Relaxed structures from a DFT study of Co on Zr's site in HfZrO4 (P-1)

They can include metastable forms and reference structures, such as a clean host or a free molecule. Learned potentials proposed many of the starting structures, and made any amorphous part.

A periodic cell (CoHf12O48Zr11, charge -1), relaxed in r2SCAN with forces of up to 0.14 eV/Å left:
72
Lattice="-6.0065 5.1987 -5.2178 -6.0416 -5.2094 -5.2139 -3.3502 0.0228 10.493" pbc="T T T"
O -8.551 -0.875 -7.026
Co -10.164 0.111 -7.029
Hf -7.391 -2.366 -6.301
Hf -7.456 2.739 -6.307
O -9.178 1.63 -6.07
O -10.911 -1.173 -5.33
O -6.281 -3.923 -5.073
O -6.256 1.268 -5.099
O -11.559 1.449 -4.873
O -8.106 -1.742 -4.4
O -8.126 3.43 -4.439
Hf -9.844 -2.774 -4.12
Hf -9.845 2.325 -4.14
Zr -12.027 -0.173 -3.68
Zr -6.919 -0.229 -3.683
O -8.636 0.869 -3.387
O -10.465 -1.353 -2.689
O -5.335 -1.373 -2.715
O -5.203 3.901 -2.711
O -5.812 1.411 -2.487
O -5.76 -3.927 -2.421
O -10.916 1.334 -2.392
O -12.795 -0.884 -1.757
O -7.616 -0.894 -1.772
O -2.533 -0.883 -1.795
O -7.632 4.304 -1.821
Zr -14.523 0.217 -1.454
Zr -9.312 0.238 -1.453
Zr -4.248 0.241 -1.507
Hf -6.386 2.904 -1.05
Hf -6.419 -2.445 -1.046
O -8.19 -3.476 -0.772
O -8.131 1.756 -0.75
O -3.055 1.753 -0.801
O -10.032 -1.27 -0.078
O -4.907 -1.238 -0.105
O -5.365 1.321 0.141
O -10.471 1.296 0.192
O -12.345 -1.728 0.836
O -7.28 -1.671 0.819
O -7.202 3.522 0.817
Hf -8.942 -2.812 1.122
Hf -8.899 2.411 1.129
Zr -6.03 -0.222 1.537
Zr -0.88 -0.224 1.528
Zr -11.142 -0.22 1.577
O -2.613 0.898 1.795
O -7.801 -4.306 1.867
O -12.889 0.859 1.871
O -7.736 0.918 1.861
O -4.461 -1.367 2.505
O -9.585 -1.348 2.55
O -9.58 3.851 2.539
O -10.106 -3.834 2.795
O -10.057 1.353 2.784
O -4.922 1.365 2.752
O -6.758 -0.889 3.466
Zr -3.348 0.233 3.709
Zr -8.476 0.242 3.767
Hf -5.576 -2.389 4.181
Hf -5.559 2.844 4.157
O -7.286 -3.489 4.511
O -7.271 1.745 4.47
O -4.011 -1.263 5.129
O -9.135 -1.268 5.166
O -9.156 3.924 5.165
O -4.472 1.29 5.37
O -6.325 -1.745 6.087
Hf -8.056 -2.816 6.401
Hf -8.027 2.423 6.352
Zr -5.138 -0.209 6.784
O -6.872 0.89 7.057

A periodic cell (CoHf12O48Zr11, charge -1, atomic moments summing to 2 μB), relaxed in r2SCAN with forces of up to 0.26 eV/Å left:
72
Lattice="-6.0065 5.1987 -5.2178 -6.0416 -5.2094 -5.2139 -3.3502 0.0228 10.493" pbc="T T T"
O -8.577 -0.863 -7.034
Co -10.158 0.152 -7.009
Hf -7.392 -2.38 -6.294
Hf -7.43 2.769 -6.296
O -9.132 1.724 -6.034
O -10.93 -1.234 -5.295
O -6.282 -3.919 -5.069
O -6.259 1.267 -5.096
O -11.522 1.414 -4.912
O -8.113 -1.734 -4.413
O -8.112 3.46 -4.417
Hf -9.854 -2.775 -4.12
Hf -9.829 2.335 -4.147
Zr -12.024 -0.183 -3.69
Zr -6.919 -0.232 -3.674
O -8.629 0.874 -3.382
O -5.337 -1.391 -2.712
O -10.46 -1.35 -2.68
O -5.307 3.821 -2.733
O -5.817 1.354 -2.472
O -5.72 -3.944 -2.421
O -10.919 1.338 -2.402
O -12.785 -0.877 -1.755
O -7.624 -0.907 -1.773
O -2.52 -0.867 -1.799
O -7.646 4.311 -1.801
Zr -14.514 0.22 -1.457
Zr -9.32 0.234 -1.459
Zr -4.246 0.231 -1.501
Hf -6.402 2.883 -1.056
Hf -6.418 -2.448 -1.035
O -8.184 -3.476 -0.767
O -8.137 1.745 -0.751
O -3.056 1.754 -0.805
O -10.032 -1.269 -0.07
O -4.909 -1.244 -0.102
O -5.363 1.303 0.144
O -10.475 1.294 0.181
O -7.268 -1.681 0.823
O -7.215 3.518 0.823
O -12.348 -1.734 0.856
Hf -8.937 -2.814 1.126
Hf -8.905 2.413 1.125
Zr -6.029 -0.217 1.537
Zr -0.881 -0.241 1.533
Zr -11.137 -0.213 1.56
O -12.867 0.878 1.833
O -2.607 0.909 1.812
O -7.797 -4.31 1.858
O -7.747 0.909 1.856
O -4.462 -1.357 2.504
O -9.571 3.864 2.528
O -9.596 -1.346 2.555
O -10.101 -3.833 2.794
O -10.059 1.358 2.785
O -4.932 1.37 2.756
O -6.758 -0.879 3.464
Zr -3.347 0.236 3.712
Zr -8.475 0.246 3.764
Hf -5.574 -2.384 4.172
Hf -5.566 2.844 4.168
O -7.295 -3.467 4.483
O -7.276 1.749 4.463
O -4.015 -1.262 5.128
O -9.14 -1.266 5.167
O -9.139 3.936 5.154
O -4.468 1.294 5.372
O -6.327 -1.734 6.079
Hf -8.05 -2.806 6.381
Hf -8.042 2.411 6.357
Zr -5.138 -0.205 6.779
O -6.875 0.887 7.059

A periodic cell (CoHf12O48Zr11, charge -1, atomic moments summing to 3.9 μB), relaxed in r2SCAN with forces of up to 0.21 eV/Å left:
72
Lattice="-6.0065 5.1987 -5.2178 -6.0416 -5.2094 -5.2139 -3.3502 0.0228 10.493" pbc="T T T"
O -8.572 -0.885 -7.006
Co -10.122 0.275 -6.766
Hf -7.384 -2.38 -6.298
Hf -7.368 2.803 -6.301
O -9.108 1.716 -6.009
O -10.909 -1.26 -5.312
O -6.27 -3.93 -5.096
O -6.262 1.274 -5.093
O -11.434 1.337 -5.014
O -8.108 -1.749 -4.4
O -8.106 3.457 -4.42
Hf -9.848 -2.793 -4.121
Hf -9.825 2.37 -4.11
Zr -12.021 -0.206 -3.698
Zr -6.916 -0.234 -3.678
O -8.635 0.875 -3.394
O -5.325 -1.373 -2.711
O -10.459 -1.349 -2.688
O -5.356 3.799 -2.747
O -5.831 -3.876 -2.478
O -5.818 1.335 -2.471
O -10.937 1.353 -2.435
O -12.78 -0.878 -1.765
O -7.629 -0.895 -1.765
O -2.522 -0.895 -1.804
O -7.65 4.32 -1.78
Zr -14.502 0.232 -1.472
Zr -9.339 0.229 -1.466
Zr -4.245 0.223 -1.501
Hf -6.434 -2.438 -1.064
Hf -6.407 2.872 -1.077
O -8.195 -3.463 -0.768
O -3.04 1.73 -0.794
O -8.152 1.75 -0.768
O -10.038 -1.27 -0.072
O -4.899 -1.27 -0.098
O -5.365 1.288 0.136
O -10.485 1.294 0.171
O -12.368 -1.722 0.846
O -7.237 -1.723 0.833
O -7.203 3.496 0.821
Hf -8.947 -2.805 1.125
Hf -8.909 2.401 1.116
Zr -6.032 -0.221 1.537
Zr -0.868 -0.218 1.548
Zr -11.183 -0.205 1.589
O -7.777 -4.31 1.836
O -7.755 0.892 1.836
O -2.626 0.892 1.811
O -12.871 0.914 1.875
O -4.457 -1.35 2.517
O -9.565 3.859 2.531
O -9.597 -1.344 2.551
O -10.087 -3.833 2.78
O -10.058 1.37 2.787
O -4.942 1.375 2.751
O -6.761 -0.878 3.463
Zr -3.349 0.242 3.715
Zr -8.483 0.238 3.758
Hf -5.58 -2.379 4.178
Hf -5.567 2.841 4.166
O -7.287 -3.473 4.485
O -7.283 1.749 4.458
O -4.013 -1.263 5.134
O -9.131 3.938 5.141
O -9.144 -1.26 5.165
O -4.478 1.295 5.37
O -6.337 -1.719 6.067
Hf -8.059 -2.821 6.389
Hf -8.045 2.408 6.367
Zr -5.14 -0.209 6.777
O -6.862 0.901 7.07

A periodic cell (CoHf12O48Zr11, charge +1, atomic moments summing to 1.9 μB), relaxed in r2SCAN with forces of up to 0.17 eV/Å left:
72
Lattice="-6.0065 5.1987 -5.2178 -6.0416 -5.2094 -5.2139 -3.3502 0.0228 10.493" pbc="T T T"
O -8.608 -0.917 -7.089
Co -10.129 0.119 -7.032
Hf -7.38 -2.411 -6.285
Hf -7.295 2.819 -6.323
O -9.337 1.389 -6.137
O -10.897 -1.119 -5.387
O -6.288 -3.915 -5.057
O -6.265 1.276 -5.106
O -11.541 1.488 -4.853
O -8.154 3.403 -4.504
O -8.12 -1.714 -4.435
Hf -9.833 -2.778 -4.12
Hf -9.908 2.392 -4.036
Zr -12.023 -0.157 -3.69
Zr -6.938 -0.213 -3.686
O -8.658 0.898 -3.421
O -5.358 -1.371 -2.703
O -10.47 -1.342 -2.72
O -5.19 3.931 -2.713
O -5.797 1.425 -2.494
O -5.712 -3.94 -2.39
O -10.921 1.359 -2.372
O -7.645 4.281 -1.86
O -2.559 -0.972 -1.81
O -12.784 -0.882 -1.769
O -7.633 -0.887 -1.791
Zr -9.318 0.239 -1.464
Zr -4.247 0.231 -1.501
Zr -14.478 0.238 -1.449
Hf -6.392 2.899 -1.056
Hf -6.437 -2.417 -1.02
O -8.168 -3.491 -0.754
O -3.034 1.72 -0.792
O -8.126 1.755 -0.756
O -10.025 -1.272 -0.093
O -4.895 -1.236 -0.085
O -5.359 1.341 0.139
O -10.456 1.296 0.193
O -12.338 -1.723 0.83
O -7.29 -1.641 0.812
O -7.185 3.538 0.801
Hf -8.936 -2.814 1.123
Hf -8.881 2.42 1.109
Zr -11.095 -0.233 1.526
Zr -6.047 -0.19 1.544
Zr -0.923 -0.238 1.515
O -2.599 0.918 1.813
O -7.78 -4.28 1.89
O -12.921 0.802 1.852
O -7.756 0.928 1.878
O -4.466 -1.342 2.534
O -9.618 -1.354 2.558
O -9.553 3.843 2.567
O -10.096 -3.861 2.809
O -10.111 1.341 2.802
O -4.914 1.363 2.757
O -6.769 -0.89 3.468
Zr -3.345 0.245 3.733
Zr -8.479 0.233 3.775
Hf -5.558 2.842 4.147
Hf -5.583 -2.376 4.213
O -7.277 1.743 4.475
O -7.27 -3.499 4.553
O -9.133 -1.275 5.175
O -4.01 -1.256 5.152
O -9.149 3.929 5.167
O -4.465 1.295 5.378
O -6.327 -1.755 6.112
Hf -8.076 -2.78 6.397
Hf -7.989 2.401 6.353
Zr -5.127 -0.211 6.791
O -6.855 0.88 7.073

A periodic cell (CoHf12O48Zr11, charge +1, atomic moments summing to 3.8 μB), relaxed in r2SCAN with forces of up to 0.21 eV/Å left:
72
Lattice="-6.0065 5.1987 -5.2178 -6.0416 -5.2094 -5.2139 -3.3502 0.0228 10.493" pbc="T T T"
O -8.702 -0.796 -6.995
Co -10.086 0.258 -7.032
Hf -7.339 -2.457 -6.252
Hf -7.348 2.795 -6.314
O -9.214 1.638 -6.105
O -10.936 -1.253 -5.269
O -6.295 -3.906 -5.061
O -6.265 1.275 -5.105
O -11.512 1.404 -4.919
O -8.133 3.423 -4.459
O -8.12 -1.712 -4.448
Hf -9.853 -2.766 -4.12
Hf -9.888 2.365 -4.09
Zr -12.017 -0.191 -3.682
Zr -6.929 -0.213 -3.68
O -8.651 0.883 -3.423
O -10.451 -1.352 -2.672
O -5.353 -1.384 -2.709
O -5.26 3.879 -2.704
O -5.809 1.39 -2.487
O -5.631 -3.928 -2.395
O -10.925 1.354 -2.408
O -7.625 -0.892 -1.781
O -2.541 -0.922 -1.796
O -7.644 4.299 -1.827
O -12.762 -0.874 -1.736
Zr -14.476 0.209 -1.457
Zr -9.319 0.233 -1.479
Zr -4.251 0.224 -1.504
Hf -6.438 -2.419 -1.008
Hf -6.401 2.88 -1.046
O -8.175 -3.479 -0.757
O -8.137 1.749 -0.763
O -3.047 1.766 -0.832
O -10.012 -1.267 -0.067
O -4.907 -1.252 -0.089
O -5.354 1.299 0.139
O -10.474 1.288 0.16
O -7.271 -1.682 0.839
O -7.219 3.518 0.824
O -12.325 -1.741 0.892
Hf -8.934 -2.829 1.135
Hf -8.898 2.417 1.103
Zr -0.919 -0.268 1.523
Zr -11.085 -0.211 1.493
Zr -6.04 -0.197 1.544
O -12.883 0.834 1.731
O -2.589 0.918 1.81
O -7.795 -4.326 1.861
O -7.781 0.9 1.862
O -4.465 -1.347 2.515
O -9.68 -1.369 2.594
O -9.569 3.825 2.561
O -10.092 -3.875 2.809
O -10.124 1.322 2.791
O -4.927 1.367 2.755
O -6.763 -0.866 3.476
Zr -3.342 0.241 3.721
Zr -8.472 0.251 3.774
Hf -5.576 -2.374 4.173
Hf -5.547 2.828 4.171
O -7.312 -3.443 4.47
O -7.282 1.766 4.47
O -4.014 -1.258 5.139
O -9.126 -1.263 5.177
O -9.144 3.934 5.168
O -4.464 1.297 5.38
O -6.312 -1.761 6.097
Hf -8.053 -2.753 6.356
Hf -8.016 2.407 6.368
Zr -5.127 -0.208 6.787
O -6.873 0.863 7.056

A periodic cell (CoHf12O48Zr11, charge -3, atomic moments summing to 2 μB), relaxed in r2SCAN with forces of up to 0.21 eV/Å left:
72
Lattice="-6.0065 5.1987 -5.2178 -6.0416 -5.2094 -5.2139 -3.3502 0.0228 10.493" pbc="T T T"
Co -10.072 0.195 -7.099
O -8.417 -0.898 -6.941
Hf -7.349 -2.393 -6.294
Hf -7.41 2.791 -6.27
O -9.093 1.786 -6.026
O -10.961 -1.34 -5.194
O -6.27 -3.954 -5.133
O -6.261 1.261 -5.081
O -11.519 1.388 -4.938
O -8.085 3.458 -4.379
O -8.075 -1.796 -4.343
Hf -9.807 2.328 -4.175
Hf -9.849 -2.784 -4.111
Zr -12.013 -0.205 -3.695
Zr -6.925 -0.24 -3.658
O -8.644 0.85 -3.38
O -5.299 -1.343 -2.696
O -5.351 3.778 -2.728
O -5.952 -3.793 -2.562
O -10.437 -1.353 -2.639
O -5.826 1.333 -2.454
O -10.932 1.323 -2.41
O -2.494 -0.841 -1.785
O -7.629 4.339 -1.753
O -12.768 -0.859 -1.739
O -7.614 -0.886 -1.739
Zr -14.505 0.231 -1.477
Zr -4.242 0.229 -1.488
Zr -9.349 0.223 -1.431
Hf -6.413 -2.461 -1.063
Hf -6.401 2.877 -1.039
O -8.213 -3.445 -0.788
O -8.139 1.745 -0.76
O -3.053 1.755 -0.796
O -4.889 -1.264 -0.094
O -10.05 -1.271 -0.038
O -5.368 1.261 0.146
O -10.472 1.305 0.167
O -7.244 -1.705 0.842
O -7.249 3.509 0.839
O -12.361 -1.779 0.88
Hf -8.943 -2.796 1.13
Hf -8.927 2.394 1.123
Zr -6.026 -0.233 1.542
Zr -0.838 -0.207 1.565
O -12.89 0.932 1.569
Zr -11.266 -0.211 1.677
O -7.807 -4.344 1.812
O -2.66 0.835 1.794
O -7.748 0.899 1.842
O -4.46 -1.378 2.512
O -9.571 3.864 2.527
O -9.471 -1.364 2.568
O -10.104 -3.832 2.76
O -10.058 1.374 2.794
O -4.941 1.382 2.759
O -6.717 -0.825 3.482
Zr -3.343 0.235 3.713
Zr -8.49 0.229 3.752
Hf -5.579 -2.391 4.172
Hf -5.565 2.841 4.193
O -7.356 -3.369 4.358
O -7.293 1.759 4.452
O -4.01 -1.256 5.13
O -9.132 -1.252 5.191
O -9.11 3.943 5.159
O -4.484 1.291 5.365
O -6.338 -1.701 6.061
Hf -8.09 -2.791 6.363
Hf -8.063 2.4 6.372
Zr -5.141 -0.207 6.774
O -6.879 0.886 7.067

A periodic cell (CoHf12O48Zr11, charge -2, atomic moments summing to 3 μB), relaxed in r2SCAN with forces of up to 0.14 eV/Å left:
72
Lattice="-6.0065 5.1987 -5.2178 -6.0416 -5.2094 -5.2139 -3.3502 0.0228 10.493" pbc="T T T"
O -8.497 -0.889 -7.004
Co -10.232 0.199 -6.792
Hf -7.376 -2.367 -6.307
Hf -7.407 2.782 -6.282
O -9.079 1.747 -5.999
O -10.934 -1.295 -5.265
O -6.261 -3.945 -5.118
O -6.251 1.268 -5.085
O -11.463 1.337 -5.011
O -8.098 -1.762 -4.383
O -8.094 3.463 -4.394
Hf -9.804 2.343 -4.153
Hf -9.848 -2.791 -4.119
Zr -12.021 -0.205 -3.693
Zr -6.91 -0.242 -3.677
O -8.628 0.864 -3.381
O -10.451 -1.351 -2.671
O -5.305 -1.359 -2.71
O -5.348 3.807 -2.727
O -5.911 -3.834 -2.53
O -5.819 1.343 -2.466
O -10.934 1.34 -2.434
O -12.779 -0.874 -1.758
O -7.621 -0.894 -1.76
O -2.503 -0.86 -1.794
O -7.644 4.328 -1.768
Zr -14.515 0.226 -1.475
Zr -9.34 0.228 -1.459
Zr -4.24 0.227 -1.499
Hf -6.422 -2.446 -1.073
Hf -6.412 2.871 -1.064
O -8.204 -3.453 -0.779
O -8.149 1.746 -0.761
O -3.047 1.745 -0.795
O -10.043 -1.265 -0.062
O -4.895 -1.267 -0.102
O -5.367 1.278 0.139
O -10.484 1.299 0.17
O -12.365 -1.732 0.849
O -7.235 -1.718 0.832
O -7.224 3.504 0.826
Hf -8.942 -2.8 1.124
Hf -8.917 2.402 1.125
Zr -6.024 -0.229 1.536
Zr -0.857 -0.208 1.548
Zr -11.205 -0.204 1.619
O -7.782 -4.314 1.83
O -12.877 0.915 1.827
O -7.744 0.9 1.838
O -2.644 0.867 1.798
O -4.458 -1.363 2.511
O -9.538 -1.343 2.543
O -9.565 3.868 2.522
O -10.093 -3.823 2.769
O -10.046 1.375 2.786
O -4.944 1.377 2.752
O -6.746 -0.865 3.468
Zr -3.349 0.239 3.71
Zr -8.481 0.238 3.756
Hf -5.576 -2.384 4.17
Hf -5.565 2.842 4.173
O -7.301 -3.451 4.452
O -7.281 1.752 4.46
O -4.012 -1.261 5.127
O -9.14 -1.258 5.166
O -9.12 3.935 5.152
O -4.479 1.296 5.368
O -6.332 -1.718 6.065
Hf -8.056 -2.832 6.386
Hf -8.051 2.417 6.369
Zr -5.142 -0.206 6.777
O -6.867 0.902 7.065

A periodic cell (CoHf12O48Zr11, atomic moments summing to 1 μB), relaxed in r2SCAN with forces of up to 0.10 eV/Å left:
72
Lattice="-6.0065 5.1987 -5.2178 -6.0416 -5.2094 -5.2139 -3.3502 0.0228 10.493" pbc="T T T"
O -8.62 -0.878 -7.051
Co -10.123 0.135 -7.021
Hf -7.375 -2.405 -6.289
Hf -7.42 2.754 -6.333
O -9.224 1.585 -6.119
O -10.906 -1.161 -5.338
O -6.287 -3.915 -5.065
O -6.263 1.268 -5.112
O -11.557 1.45 -4.872
O -8.14 3.418 -4.473
O -8.114 -1.726 -4.429
Hf -9.842 -2.774 -4.123
Hf -9.87 2.337 -4.114
Zr -12.025 -0.172 -3.68
Zr -6.922 -0.225 -3.69
O -8.641 0.876 -3.408
O -10.465 -1.355 -2.697
O -5.347 -1.381 -2.718
O -5.185 3.929 -2.705
O -5.806 1.425 -2.499
O -5.7 -3.95 -2.398
O -10.915 1.34 -2.395
O -12.788 -0.888 -1.753
O -7.621 -0.897 -1.786
O -2.543 -0.904 -1.804
O -7.635 4.289 -1.845
Zr -14.504 0.213 -1.452
Zr -9.306 0.237 -1.467
Zr -4.249 0.239 -1.514
Hf -6.384 2.902 -1.053
Hf -6.426 -2.44 -1.038
O -8.181 -3.488 -0.766
O -3.046 1.744 -0.805
O -8.124 1.753 -0.755
O -10.024 -1.271 -0.087
O -4.908 -1.241 -0.106
O -5.359 1.326 0.136
O -10.465 1.296 0.18
O -12.336 -1.729 0.846
O -7.284 -1.669 0.812
O -7.198 3.525 0.809
Hf -8.94 -2.819 1.122
Hf -8.89 2.411 1.117
Zr -11.111 -0.215 1.536
Zr -6.033 -0.216 1.534
Zr -0.902 -0.243 1.514
O -2.6 0.91 1.797
O -7.799 -4.309 1.872
O -12.865 0.869 1.869
O -7.744 0.915 1.861
O -4.462 -1.367 2.504
O -9.626 -1.359 2.559
O -9.583 3.829 2.55
O -10.1 -3.853 2.804
O -10.076 1.33 2.784
O -4.919 1.359 2.751
O -6.765 -0.895 3.458
Zr -3.344 0.232 3.711
Zr -8.474 0.238 3.766
Hf -5.576 -2.385 4.18
Hf -5.552 2.836 4.154
O -7.28 -3.497 4.521
O -7.271 1.745 4.472
O -4.009 -1.262 5.13
O -9.136 -1.274 5.162
O -9.163 3.918 5.162
O -4.468 1.292 5.371
O -6.324 -1.742 6.082
Hf -8.015 2.419 6.345
Hf -8.051 -2.803 6.397
Zr -5.135 -0.21 6.782
O -6.871 0.883 7.053

A periodic cell (CoHf12O48Zr11, atomic moments summing to 2.9 μB), relaxed in r2SCAN with forces of up to 0.22 eV/Å left:
72
Lattice="-6.0065 5.1987 -5.2178 -6.0416 -5.2094 -5.2139 -3.3502 0.0228 10.493" pbc="T T T"
O -8.606 -0.835 -7.044
Co -10.063 0.269 -6.988
Hf -7.384 -2.406 -6.279
Hf -7.372 2.791 -6.313
O -9.171 1.66 -6.059
O -10.916 -1.21 -5.328
O -6.294 -3.91 -5.063
O -6.265 1.272 -5.101
O -11.514 1.427 -4.901
O -8.117 -1.723 -4.428
O -8.129 3.445 -4.45
Hf -9.851 -2.77 -4.125
Hf -9.863 2.362 -4.096
Zr -12.019 -0.184 -3.696
Zr -6.926 -0.221 -3.674
O -8.642 0.884 -3.4
O -5.332 3.817 -2.753
O -5.349 -1.389 -2.707
O -10.461 -1.347 -2.692
O -5.814 1.346 -2.474
O -5.667 -3.935 -2.395
O -10.922 1.349 -2.397
O -12.779 -0.878 -1.759
O -7.633 -0.905 -1.78
O -2.533 -0.907 -1.803
O -7.657 4.304 -1.814
Zr -14.496 0.218 -1.458
Zr -9.321 0.234 -1.468
Zr -4.249 0.227 -1.5
Hf -6.396 2.886 -1.072
Hf -6.429 -2.431 -1.018
O -8.173 -3.484 -0.755
O -8.137 1.748 -0.761
O -3.048 1.748 -0.811
O -10.023 -1.274 -0.075
O -4.905 -1.245 -0.092
O -5.359 1.311 0.141
O -10.472 1.287 0.178
O -7.272 -1.675 0.828
O -7.203 3.518 0.813
O -12.346 -1.728 0.858
Hf -8.935 -2.824 1.127
Hf -8.894 2.416 1.11
Zr -0.902 -0.258 1.529
Zr -11.099 -0.229 1.533
Zr -6.034 -0.204 1.54
O -12.892 0.835 1.829
O -2.601 0.923 1.821
O -7.789 -4.31 1.865
O -7.762 0.904 1.858
O -4.465 -1.349 2.515
O -9.57 3.844 2.542
O -9.622 -1.358 2.567
O -10.098 -3.851 2.804
O -10.088 1.346 2.787
O -4.935 1.37 2.755
O -6.765 -0.882 3.473
Zr -3.348 0.242 3.718
Zr -8.476 0.246 3.769
Hf -5.577 -2.382 4.184
Hf -5.564 2.839 4.164
O -7.291 -3.481 4.508
O -7.283 1.754 4.459
O -4.02 -1.262 5.137
O -9.149 3.934 5.142
O -9.133 -1.271 5.175
O -4.468 1.295 5.375
O -6.324 -1.759 6.1
Hf -8.068 -2.779 6.376
Hf -8.032 2.403 6.363
Zr -5.136 -0.208 6.783
O -6.871 0.877 7.059

A periodic cell (CoHf12O48Zr11, atomic moments summing to 4.8 μB), relaxed in r2SCAN with forces of up to 0.12 eV/Å left:
72
Lattice="-6.0065 5.1987 -5.2178 -6.0416 -5.2094 -5.2139 -3.3502 0.0228 10.493" pbc="T T T"
O -8.612 -0.85 -6.975
Co -10.074 0.286 -6.731
Hf -7.364 -2.407 -6.281
Hf -7.321 2.824 -6.308
O -9.099 1.682 -6.025
O -10.906 -1.223 -5.352
O -6.283 -3.916 -5.092
O -6.264 1.278 -5.098
O -11.399 1.326 -5.044
O -8.107 -1.742 -4.408
O -8.112 3.452 -4.437
Hf -9.839 -2.796 -4.124
Hf -9.838 2.391 -4.089
Zr -12.024 -0.205 -3.705
Zr -6.92 -0.226 -3.68
O -8.644 0.883 -3.409
O -5.368 3.792 -2.753
O -5.333 -1.373 -2.706
O -10.461 -1.347 -2.708
O -5.807 -3.884 -2.461
O -5.818 1.325 -2.472
O -10.945 1.362 -2.441
O -12.771 -0.877 -1.769
O -7.637 -0.894 -1.775
O -2.523 -0.911 -1.803
O -7.661 4.314 -1.794
Zr -14.486 0.231 -1.471
Zr -9.344 0.227 -1.479
Zr -4.245 0.221 -1.5
Hf -6.446 -2.426 -1.059
Hf -6.415 2.866 -1.09
O -8.192 -3.467 -0.764
O -8.161 1.75 -0.778
O -3.04 1.747 -0.811
O -10.037 -1.269 -0.076
O -4.899 -1.27 -0.093
O -5.359 1.299 0.133
O -10.491 1.286 0.17
O -7.235 -1.721 0.835
O -7.19 3.492 0.814
O -12.36 -1.72 0.862
Hf -8.946 -2.809 1.123
Hf -8.902 2.406 1.104
Zr -6.037 -0.208 1.536
Zr -0.875 -0.228 1.548
Zr -11.165 -0.205 1.557
O -7.764 -4.301 1.842
O -7.769 0.889 1.839
O -2.623 0.9 1.813
O -12.901 0.879 1.914
O -4.461 -1.343 2.519
O -9.554 3.854 2.534
O -9.64 -1.342 2.558
O -10.077 -3.842 2.787
O -10.083 1.362 2.788
O -4.943 1.372 2.754
O -6.77 -0.884 3.462
Zr -3.352 0.243 3.721
Zr -8.481 0.241 3.762
Hf -5.587 -2.377 4.186
Hf -5.567 2.835 4.164
O -7.28 -3.49 4.514
O -7.287 1.753 4.458
O -4.02 -1.265 5.137
O -9.127 3.947 5.141
O -9.137 -1.262 5.168
O -4.476 1.295 5.375
O -6.334 -1.738 6.088
Hf -8.067 -2.808 6.393
Hf -8.038 2.403 6.372
Zr -5.139 -0.21 6.778
O -6.863 0.89 7.071

A periodic cell (CoHf12O48Zr11, charge +1, atomic moments summing to 1.9 μB), relaxed in r2SCAN with forces of up to 0.21 eV/Å left:
72
Lattice="-6.0065 5.1987 -5.2178 -6.0416 -5.2094 -5.2139 -3.3502 0.0228 10.493" pbc="T T T"
O -8.736 -0.859 -6.987
Co -10.196 0.077 -6.983
Hf -7.446 2.742 -6.309
Hf -7.332 -2.448 -6.24
O -9.234 1.611 -6.069
O -10.939 -1.019 -5.431
O -6.272 1.267 -5.097
O -6.298 -3.903 -5.023
O -11.576 1.497 -4.832
O -8.141 -1.687 -4.45
O -8.16 3.432 -4.455
Hf -9.821 -2.79 -4.089
Hf -9.882 2.346 -4.088
Zr -6.935 -0.217 -3.666
Zr -12.045 -0.135 -3.67
O -8.645 0.895 -3.377
O -10.49 -1.351 -2.726
O -5.369 -1.399 -2.687
O -5.221 3.9 -2.701
O -5.82 1.412 -2.479
O -10.927 1.34 -2.365
O -5.677 -3.994 -2.324
O -7.656 -0.914 -1.79
O -2.552 -0.896 -1.783
O -7.659 4.282 -1.846
O -12.794 -0.887 -1.74
Zr -9.319 0.239 -1.458
Zr -4.254 0.243 -1.492
Zr -14.503 0.194 -1.423
Hf -6.445 -2.418 -0.992
Hf -6.419 2.892 -1.045
O -3.048 1.776 -0.804
O -8.185 -3.495 -0.735
O -8.132 1.748 -0.734
O -10.048 -1.266 -0.078
O -4.934 -1.202 -0.078
O -10.466 1.299 0.203
O -5.348 1.378 0.161
O -7.322 -1.632 0.824
O -7.178 3.53 0.819
O -12.349 -1.723 0.882
Hf -8.953 -2.815 1.142
Hf -8.89 2.423 1.135
Zr -0.931 -0.264 1.519
Zr -11.123 -0.193 1.52
Zr -6.045 -0.198 1.558
O -2.594 0.937 1.823
O -7.809 -4.296 1.904
O -12.899 0.846 1.895
O -7.758 0.933 1.896
O -4.479 -1.351 2.528
O -9.703 -1.357 2.592
O -9.586 3.824 2.567
O -10.1 -3.868 2.839
O -10.115 1.311 2.806
O -4.918 1.355 2.782
O -6.793 -0.905 3.465
Zr -3.359 0.231 3.749
Zr -8.487 0.243 3.787
Hf -5.589 -2.379 4.198
Hf -5.563 2.836 4.165
O -7.273 1.739 4.49
O -7.286 -3.508 4.558
O -9.13 -1.275 5.189
O -4.018 -1.259 5.152
O -9.171 3.922 5.189
O -4.475 1.298 5.402
O -6.327 -1.747 6.109
Hf -8.02 2.397 6.348
Hf -8.041 -2.785 6.421
Zr -5.137 -0.207 6.808
O -6.883 0.873 7.074
